DFT results

HfCrN2 in No. 187 | PBEsol (remark: without LO-TO splitting) | highest optical phonon frequency at Γ: 619 cm⁻¹